DFT results

* diffusion of S along the Rh(111)–α-Al2O3(0001) coincidence boundary, Al2O3 being Al-terminated, 3:1 coincidence cell, rotation angle 30°, Al2O3 strained by -2.2% and -2.2%: DFT-r2SCAN (remark: this method missed its lab check; an idealized interface; the cell's two interfaces act on each other across the thin layer) vacancy-mediated migration barrier of substitutional S on Rh sites along [-101], as an S–vacancy pair 1.11 eV, vacancy-mediated migration barrier of substitutional S on Rh sites along [1-21], as an S–vacancy pair 1.11 eV, S interstitial(cy) migration barrier along [-101] 0.85 eV, S interstitial(cy) migration barrier along [1-21] 0.85 eV